Simulation summary

DD-r2SCAN predicts that the Al–C complex (AlZr–CO) in monoclinic ZrO₂ (No. 14) (most stable geometry for each charge state) (remark: not checked against measurements) has a (2+/+) defect level above the top of the valence band of 3.72 eV, a pressure coefficient of the energy separation from the VBM up to the (+2/+1) level of -6 meV/GPa and a pressure coefficient of EC − ε(+2/+1) of 8 meV/GPa.
HSE06 gives Fe on Si's site in β-Si3N4 (P63/m) (in its lowest form at each charge) (remark: not checked against measurements) a (−/2−) defect level above the top of the valence band of 3.71 eV, a pressure coefficient of the energy separation from the VBM up to the (-1/-2) level of 17 meV/GPa and a pressure coefficient of EC − ε(-1/-2) of -3 meV/GPa.
r2SCAN+rVV10 with HSE06 band edges predicts that an interstitial W atom (Wᵢ) in antimonselite (Sb₂Se₃) (remark: a lower state may be missing; spin-orbit coupling matters here, and is left out; less sure for a partly filled d or f shell; a charge may not be stable) has a (3−/4−) defect level above the top of the valence band of 1.19 eV and a (3−/4−) defect level below the bottom of the conduction band of 0.22 eV.
HISS predicts that In on Hf's site in HfO2 (Pca21) (net spin 1 μB at charge -2 and 0 μB at charge -3) (remark: one charge is never the lowest (negative U); the same atoms are lower as another defect; this method missed its lab check) has a (2−/3−) defect level above the top of the valence band of 6.01 eV and a (2−/3−) defect level below the bottom of the conduction band of 0.96 eV.
HSE06 predicts that the La–vacancy complex (LaAl–VO) in α-Al₂O₃ (No. 167) (overall spin moment 0 μB when the defect charge is +2, 1 μB when it is +1, metastable arrangement when it is +1) has a (2+/+) defect level above the top of the valence band of 4.37 eV and a (2+/+) defect level below the bottom of the conduction band of 3.75 eV.
r²SCAN predicts that N on O's site next to S on O's site in wurtzite ZnO (P63mc) (in its lowest form at each charge) (remark: its two charges lie on unlike sites or axes; not checked against measurements) has a (0/−) defect level above the top of the valence band of 0.89 eV, a pressure coefficient of the energy separation from the VBM up to the (0/-1) level of -1 meV/GPa and a pressure coefficient of EC − ε(0/-1) of 11 meV/GPa.
DD-RSH-CAM predicts that P incorporated on the Ga sublattice (PGa) in ordered Ga₀.₁₂₅Al₀.₈₇₅N (No. 8) (chemically ordered alloy) has a (0/2−) defect level above the top of the valence band of 5.27 eV and a (0/2−) defect level below the bottom of the conduction band of 0.72 eV.
HSE06 predicts that Cu incorporated on the Ga sublattice (CuGa) in zinc-blende GaSb (most stable geometry for each charge state) (remark: not checked against measurements) has a (−/2−) defect level above the top of the valence band of 0.18 eV, a pressure coefficient of the energy separation from the VBM up to the (-1/-2) level of 7 meV/GPa and a pressure coefficient of EC − ε(-1/-2) of 146 meV/GPa.
HSE06 predicts that an interstitial Ta atom (Taᵢ) in ordered Ga₀.₈₇₅Al₀.₁₂₅As (No. 216) (chemically ordered alloy) (remark: a lower state may be missing; spin-orbit coupling matters here, and is left out; less sure for a partly filled d or f shell; this method missed its lab check) has a (2+/+) defect level above the top of the valence band of 0.85 eV, a (2+/+) defect level below the bottom of the conduction band of 0.63 eV, a (+/0) defect level above the top of the valence band of 1.29 eV and a (+/0) defect level below the bottom of the conduction band of 0.19 eV.
DD-RSH-CAM gives Ge incorporated on the Sb sublattice (GeSb) in stibnite Sb₂S₃ (No. 62) (at the 4c position, 5 × S at ⟨d⟩ = 2.70 Å) (remark: this method missed its lab check) a (+/−) defect level above the top of the valence band of 0.74 eV and a (+/−) defect level below the bottom of the conduction band of 1.07 eV.
HSE06 + a hydrogenic model with r2SCAN's band mass gives Sn incorporated on the In sublattice (SnIn) in ordered In₀.₂₅Al₀.₇₅P (No. 215) (chemically ordered alloy) (remark: the host's gap may be too narrow; this method missed its lab check) a (+/0) defect level above the top of the valence band of 2.32 eV and a (+/0) defect level below the bottom of the conduction band of 0.08 eV.
G₀W₀@r2SCAN + r2SCAN relaxation energies predicts that Pd incorporated on the Y sublattice (PdY) in rhombohedral YOF (No. 166) (remark: less sure for a partly filled d or f shell; the host's gap may be too narrow; not converged with the cell's size; not checked against measurements) has a (−/2−) defect level above the top of the valence band of 4.44 eV and a (2−/3−) defect level above the top of the valence band of 5.56 eV.
HSE06 on r2SCAN geometries predicts that La interstitial in a-Na₂Si₂O₅ (average of the lowest-energy sites of the cells) (remark: not checked against measurements; a learned potential made the glass; a charge between them is left out, as it didn't stay on the guest) has a (3+/+) defect level above the top of the valence band of 3.83 eV.
r²SCAN predicts that a vacancy of S next to a vacancy of Zn in zinc-blende ZnS (F-43m) (in its lowest form at each charge) (remark: not checked against measurements) has a (0/2−) defect level above the top of the valence band of 1.86 eV, a pressure coefficient of the energy separation from the VBM up to the (0/-2) level of -107 meV/GPa and a pressure coefficient of EC − ε(0/-2) of 166 meV/GPa.
r²SCAN predicts that Sb incorporated on the Hf sublattice (SbHf) in ordered Hf₀.₅Zr₀.₅O₂ (No. 7) (overall spin moment 0 μB when the defect charge is -3, 1 μB when it is -4, metastable arrangement when it is -4) (remark: one charge is never the lowest (negative U); the same atoms are lower as another defect; one charge would lose its carrier to a band; the host itself traps this carrier about as well; this method missed its lab check) has a (3−/4−) defect level above the top of the valence band of 4.73 eV and a (3−/4−) defect level below the bottom of the conduction band of -0.27 eV.
r²SCAN gives the Cd–Mg complex (CdGa–MgGa) in wurtzite GaN (most stable geometry for each charge state) (remark: not checked against measurements) a (0/−) defect level above the top of the valence band of 0.25 eV, a pressure coefficient of the energy separation from the VBM up to the (0/-1) level of 1 meV/GPa and a pressure coefficient of EC − ε(0/-1) of 35 meV/GPa.
DD-RSH-CAM gives an interstitial Co atom (Coᵢ) in tetragonal PbTiO₃ (remark: a lower state may be missing; less sure for a partly filled d or f shell; this method missed its lab check) a (+/−) defect level above the top of the valence band of 3.07 eV and a (+/−) defect level below the bottom of the conduction band of 0.79 eV.
HSE06 gives Sr on Ga's site in Ga3AlP4 (P-43m) (an ordered alloy) (remark: not checked against measurements) a (0/−) defect level above the top of the valence band of 0.58 eV and a (0/−) defect level below the bottom of the conduction band of 1.70 eV.
Experiment gives Si (Fd-3m) a defect level below the conduction band of 0.35 eV (for Tc, donor). r²SCAN gives a substitutional Tc dopant (TcSi) in c-Si (spin state with total moment 2 μB for defect charge +1 and 1 μB for defect charge 0) (remark: one charge would lose its carrier to a band; this method missed its lab check) a (+/0) defect level above the top of the valence band of -0.15 eV and a (+/0) defect level below the bottom of the conduction band of 0.92 eV.
HSE06 gives Rh incorporated on the Al sublattice (RhAl) in ordered In₀.₅Al₀.₅P (No. 115) (remark: less sure for a partly filled d or f shell; a charge may not be stable; a lower state may be missing) a (2+/+) defect level above the top of the valence band of 0.01 eV and a (2+/+) defect level below the bottom of the conduction band of 2.26 eV.
DD-r2SCAN gives Pd on Sn's site in rutile SnO2 (P42/mnm) (in its lowest form at each charge) (remark: not checked against measurements) a (0/−) defect level above the top of the valence band of 3.34 eV, a pressure coefficient of the energy separation from the VBM up to the (0/-1) level of 29 meV/GPa and a pressure coefficient of EC − ε(0/-1) of 25 meV/GPa.
HISS predicts that Bi incorporated on the Ga sublattice (BiGa) in monoclinic Ga₂O₃ (Ga site type: 6 × O at mean 2.00 Å, spin polarization 1 μB at q = +1 and 0 μB at q = 0) (remark: this method missed its lab check) has a (+/0) defect level above the top of the valence band of 2.64 eV and a (+/0) defect level below the bottom of the conduction band of 2.75 eV.
HISS predicts that a substitutional Y dopant (YC) in diamond (C) (spin state with total moment 0 μB for defect charge +1 and 1 μB for defect charge 0) (remark: the spin is unsure; may be a broken-symmetry spin state; this method missed its lab check) has a (+/0) defect level above the top of the valence band of 1.62 eV and a (+/0) defect level below the bottom of the conduction band of 4.39 eV.
dielectric-dependent range-separated hybrid r2SCAN gives Nb on Mo's site beside Cl on S's site in free-standing monolayer 2H-MoS₂ (remark: a charge is only barely stable; such values missed their lab check) a (+/0) defect level above the top of the valence band of 0.10 eV, a (+/0) defect level below the bottom of the conduction band of 2.65 eV and a (+1/0) charge transition level relative to the vacuum level of -6.56 eV.